the reaction MoCp(CO)2* → MoCp(CO)* + CO* on Mo(321) by rev-vdW-DF2 (remark: the saddle has no imaginary mode on a rigid slab) → length of the breaking Mo-C bond in the transition state 2.88 angstrom, transition-state net Bader charge of the adsorbate -2.36 e, ΔE_ZPE‡ for the forward reaction 0.01 eV